Simulation summary

bare AlN(10-10), O atom (in O2; bonded to O, and to Al of the surface; one of 2 alike) of reacted H2O2 (split into O2 (on Al) and 2 × H (on N)), coverage 1.08 per nm²
functional: PBEsol ΔSCF on r²SCAN+rVV10 geometries
remark: not checked against measurements; other products may be lower; less sure, as electrons probably drifted into a level that the hole pulls down
core-level O 1s binding-energy shift (relative to O bonded to H and O in gaseous H2O2): -5.29 eV

wurtzite AlN with Be on 25% of the cation sites and Si on 25% of the cation sites, stress-free, one quasi-random Al24Be12Si12N48 cell
functional: DFT-PBEsol
remark: the same calculation in r2SCAN+rVV10 missed its lab check
electromechanical coupling kt²: 4.0 %

amorphous SiO2 film surface with an areal OH density of 4.1/nm², inhibitor layer of hexafluoroacetylacetone (enol) (bound by Hhfac + OH* → C5HO2F6* + H2O), 1.45 nm² cell
functional: HSE06-D3(BJ)//r²SCAN+rVV10
remark: r2SCAN+rVV10 missed its lab check on layers' densities and losses; one patch of a glass that a learned potential made; the full layer is unfavourable at 200 °C and 100 Pa; the slab has a lower form; this layer may not form
saturation coverage (until sites run out or further molecules gain over 0.5 eV less than the first): 2.1 molecules per nm²

a-InGaZnO4 (low density, 5.24 g/cc), O atom (neighbours Zn at 1.90 Å (which has 4 O), In at 2.08 Å (4 O), In at 2.18 Å (5 O); 2.62 Å from the defect) at interstitial H (charge -1; as H on metal; nearest metals In at 1.9 Å, In at 2.1 Å, Ga at 3.1 Å, Ga at 3.1 Å and Zn at 3.4 Å)
functional: LAK ΔSCF on r²SCAN geometries
remark: not checked against measurements; a learned potential made the glass; usually not the lowest form at this charge; without the cell's charged background, about 0.2 eV higher per unit of positive charge
core-level O 1s binding-energy shift (relative to its element's mean in the defect-free film): -1.05 eV

hydroxylated α-Al2O3(0001), with 15.3 bridging OH per nm², C atom (in C10H14IrO4; bonded to O and 2 C; C-O 1.28 Å, C-C 1.40 to 1.50 Å; one of 2 alike) of the adsorbed product of the step O-H* + Ir(acac)3 → O-Ir(acac)2* + Hacac, coverage 0.73 per nm²
functional: PBEsol ΔSCF on r²SCAN+rVV10 geometries
remark: not checked against measurements; the product may have lower forms; less sure, as electrons probably drifted into a level that the hole pulls down
core-level C 1s binding-energy shift (relative to C bonded to O and 2 C in gaseous Ir(acac)3): -0.79 eV

anion-doped polar o-Hf0.5Zr0.5O2 with 3.12% of the anion sites occupied by N and 1.56% of the O sites vacant as charge compensation, (001) film at +2% biaxial strain, one quasi-random Hf16Zr16O61N2 cell, single domain, axis 1 the long one and 3 along the polarization as counted from fluorite
functional: DFT (LDA)
remark: not checked against measurements
elastic constant C44: 83 GPa
elastic constant C55: 80 GPa
elastic constant C66: 108 GPa

wurtzite-type GaN with calcium substituted on 8.33% and silicon on 8.33% of the cation sites, (0001) film at +2% biaxial strain, one quasi-random Ga40Ca4Si4N48 cell
functional: DFT (LDA)
remark: not checked against measurements
electromechanical coupling kt²: 4.2 %

the gas-phase dissociation HfCpMe⁻ → HfCp⁻ + CH3
functional: ωB97M-V//ωB97X-D3(BJ)
remark: not checked against measurements; unsure, as CCSD(T) disagrees
dissociation energy at 0 K: 3.25 eV

amorphous 1:1:4 indium-gallium-zinc oxide, Zn atom (bonded to 4 O at 1.91 to 2.23 Å), defect-free, quenched sample 4
functional: DFT-r2SCAN
remark: such values missed their lab check; a learned potential made the glass
quadrupole coupling C_Q of ⁶⁷Zn: 29.8 MHz
field-gradient asymmetry η: 0.14

Mn substituting for Al at the Σ3 (112)[1-10] symmetric tilt grain boundary in CsCl-type RuAl, one solute atom per 0.87 nm²
functional: RPBE
remark: not checked against measurements
Rice-Wang change in the work of separation per solute atom (negative if embrittling) (solute at its most stable site on either fracture surface): 0.25 eV

H-terminated Si(001)-(2×1), reaction SiHCl(g) + H* → SiH2Cl* (insertion in a surface bond) at a surface Ge atom next to Ge, 2.36 nm² cell
functional: r²SCAN+rVV10
length of the new Si-Ge bond in the product: 2.37 Å
length of the new Si-H bond in the product: 1.48 Å

monoclinic (P21/c) ZrO2 with Cd on 9.38% of the cation sites and compensating vacancies on 4.69% of the O sites, stress-free, one quasi-random Zr29Cd3O61 cell
functional: DFT (LDA)
remark: not checked against measurements
calculated band gap (counting any defect levels): 3.05 eV

surface reaction BH2N(C(CH3)(NCH3))(CH3)(ads) → Me-amd(ads) + BH2(ads) on Cu(111), Me-amd: N,N'-dimethylacetamidinate
functional: r²SCAN+rVV10//rev-vdW-DF2
remark: the same calculation in rev-vdW-DF2 missed its lab check
activation barrier from the adsorbed reactant: 1.11 eV
energy of the transition state relative to the gas-phase reactant: -0.62 eV

gaseous C3F3, name: trifluoropropargyl radical
functional: binary-encounter-Bethe (BEB) theory on Hartree-Fock orbitals with an ωB97M-V threshold
peak total electron-impact ionization cross section: 7.32 Å²

beta-Si3N4 in No. 176, P atom occupying a Si lattice site neighboring the H interstitial, net spin 1 μB at charge +1 and 0 μB at charge 0
functional: HISS + one-dimensional multiphonon theory with HSE06 coupling
remark: it has rearranged away from the named sites; one charge is never the lowest (negative U); such values missed their lab check badly, and real capture can be far faster
direct multiphonon capture cross-section at 300 K (hole capture at charge 0): 2.5e-16 cm²

orthorhombic (oIII, Pca2_1) HfO2 with 3.12% of its oxygen sites left vacant without charge compensation, stress-free, Hf32O62 cell, uniform polarization reversal with the polar and spacer layers swapping roles
functional: HSE06 on r²SCAN+rVV10 geometries
remark: not checked against measurements; may be too low, as this method's own top may lie elsewhere; another path to the same state is lower
switching barrier: 67.9 meV per formula unit